We ran PET-OMAD-S (machine-learned potential) on a LiAg2Cd(110) slab [Fm-3m, cubic] (9.1 Å slab) and found that its surface energy is 0.83 J/m2.
We ran r2SCAN on a ScTlS2(11-20) slab [P6_3/mmc, hexagonal] (9.3 Å slab) and found that its surface energy is 0.63 J/m2.
We ran PBE on the (010) surface of Ti2IrCo2Al [Amm2] (3.8 Å film) (remark: doubtful: it includes the strain energy of another functional's geometry) and found that its surface energy is 2.12 J/m2.
When a Zr2Ta3(0001) slab [R-3m, rhombohedral] (4.9 Å slab) is calculated with PBE (remark: doubtful: it includes the strain energy of another functional's geometry), the surface energy is 1.85 J/m2.
When a MgYAg(10-10) slab [P-62m, hexagonal] (6.5 Å slab) is calculated with MACE-MPA-0 (machine-learned potential), the surface energy is 0.96 J/m2.
We ran PET-OMat-S (machine-learned potential) on the (110) surface of ZrTiS2 [P4mm] (7.4 Å film) and found that its surface energy is 0.50 J/m2.
When the (10-10) surface of wurtzite AlP [P63mc] (16.7 Å film) is calculated with PBEsol, the surface energy is 0.87 J/m2.
When a titanium(IV) oxide(001) slab [Pnma, orthorhombic] (13.6 Å slab) is calculated with Buckingham (force field), the surface energy is 0.74 J/m2. In the lab, TiO2 (rutile, P42/mnm) shows a mean surface energy of 2.2 J/m² (anhydrous surface).
When an ordered Ga0.5Al0.5N(100) slab [Pmn2_1, orthorhombic] (6.3 Å slab) is calculated with PET-OMat-S (machine-learned potential), the surface energy is 1.93 J/m2.
We ran r2SCAN on the (100) facet of stishovite (silicon(IV) oxide) [P4_2/mnm, tetragonal] (6.3 Å slab) (remark: doubtful: it includes the strain energy of another functional's geometry) and found that its surface energy is 1.38 J/m2. Experimentally, SiO2 (phase not stated) has a mean surface energy of 0.3 J/m².
When a TiVO4(010) slab [Cmmm, orthorhombic] (12.9 Å slab) is calculated with r2SCAN (remark: doubtful: it includes the strain energy of another functional's geometry), the surface energy is 0.36 J/m2.
When an ordered In0.2Ga0.4Al0.4Sb(11-20) slab [R3m, rhombohedral] (8.9 Å slab) is calculated with PBE+D4 (remark: doubtful: it includes the strain energy of another functional's geometry), the surface energy is 0.63 J/m2.